According to r²SCAN, the (113) surface of Sc4Ru2ZnAl (P4/mmm) has an E_vac − EF of 3.6 eV. According to r²SCAN, the (221) facet of Cu3Au-type Mg3In has an E_vac − EF of 3.8 eV. According to r²SCAN, the (10-10) facet of HfNb3C4 (P-3m1) has an E_vac − EF of 3.5 eV. At the r²SCAN level, the (010) facet of Ta2W3Si10 (C2/m) shows an E_vac − EF of 4.1 eV. According to PBEsol, the (101) facet of indium bismuthide (P4/mmm) has an E_vac − EF of 4.0 eV. According to PBEsol, the (331) surface of RhPdBe2 (Fm-3m) has an E_vac − EF of 4.8 eV. At the r²SCAN level, the (101) facet of LaPt (Cmcm) shows an E_vac − EF of 2.9 eV. At the r²SCAN level, the (001) facet of Y2Zr3Rh2 (C2/c) shows an E_vac − EF of 3.5 eV. According to r²SCAN, the (0001) facet of MgHfAgB3 (R-3m) has an E_vac − EF of 3.9 eV. At the r²SCAN level, the (10-10) facet of SrCo2Ga3Al6 (P6/mmm) (nonmagnetic calculation) shows an E_vac − EF of 3.5 eV. According to r²SCAN+rVV10, the (101) facet of HfRhBi (Pnma) has an E_vac − EF of 4.4 eV. According to r²SCAN, the (112) surface of InNbO2F (P4/mmm) has an E_vac − EF of 3.7 eV. According to r²SCAN, the (10-12) facet of TiBeSi (P6_3/mmc) has an E_vac − EF of 4.6 eV. According to r²SCAN, the (211) facet of DyAlB4 (Pbam) has an E_vac − EF of 4.0 eV. According to r²SCAN, the (310) facet of Cs8Sb (I4/m) has an E_vac − EF of 1.7 eV. At the r²SCAN level, the (213) surface of ZrCr2 (I41/amd) shows an E_vac − EF of 3.6 eV.